Computed values

## monoclinic CuNbO3 (space group C2/m, #12), Cu-site vacancy, at (0, 0.15, 0), Wyckoff 4g, synthesis conditions most conducive to this defect
r2SCAN with HSE06 band edges results
remark: further charges may be stable
formation energy with Fermi level in mid gap: 0.30 eV

## CuAu-ordered GaAs0.5P0.5 (space group P-4m2, #115), C dopant on a P site, growth conditions most conducive to defect formation
r2SCAN with HSE06 band edges results
formation energy with Fermi level in mid gap: 1.32 eV